DFT results

[DFT-r2SCAN] BeB2C2 (P-3m1): density = 2.30 g/cm³, cohesive energy = 6.24 eV/atom
[DFT-r2SCAN] AcRuSi (P4/nmm): volume = 23.8 Å³/atom
[DFT-HSE06] Y2BiInO7 (P-1): calculated band gap = 2.90 eV
[r2SCAN+U+rVV10] WMo2O8 (C2/m): bulk modulus = 37 GPa
[DFT-r2SCAN] CaB5C2N2H3 (Cmc21): shear modulus = 69 GPa, Young's modulus = 169 GPa
[r2SCAN+rVV10] LiLaTe2 (R-3m): energy of formation = -1.59 eV/atom
[r2SCAN+rVV10] H2Si2C2O (P-3m1): net moment = 0.00 μB/atom
[r2SCAN+U] MnFeTiSb2(PO4)6 (P1): energy of formation = -2.32 eV/atom
[r2SCAN+rVV10] Hg5Cd5Te2S8 (P2_1), V_Cd[0], Cd-rich: defect formation energy = 3.35 eV
[r2SCAN+D4] HgF2 (P-3m1): shear modulus = 10 GPa, Young's modulus = 27 GPa
[DFT-r2SCAN] Ag16BiTa15O48 (R-3), (11-20) face (remark: may be polar): surface energy = 1.16 J/m2
[DFT-r2SCAN] MnCrN2 (P4/mmm): energy of formation = -0.72 eV/atom
[HSEsol] Mg8Cd7Zn16PoTe32 (Cm), no spin: calculated band gap = 1.65 eV
[DFT-r2SCAN] YInO3 (Pnma), (100) surface: surface energy = 1.38 J/m2
[r2SCAN+rVV10] CaPb2ZnTe2O12 (P-3): shear modulus = 50 GPa, Young's modulus = 130 GPa
[DFT-r2SCAN] RbHf2N3 (P-3m1), V_N[0]: change of the net moment by a vacancy = 0.00 μB